Computed values

According to HISS, a (001)-oriented IrPTe surface (P213, No. 198) (12.0 Å slab) has a calculated band gap of 1.10 eV.
According to hybrid DFT (HSE06), the (100) surface of Mn2Zr2CGe2 (I4/mmm) (7.6 Å film) has a calculated band gap of 0.00 eV.
At the HSE12s level, a (10-10)-oriented surface of Y3NiAl3Ge2 (yttrium nickel aluminum germanide) (P-62m, No. 189) (6.0 Å slab) shows a calculated band gap of 0.00 eV.
At the hybrid DFT (HSE06) level, the (11-20) surface of FeCoNi2 (P-3m1) (4.9 Å film) shows a calculated band gap of 0.00 eV.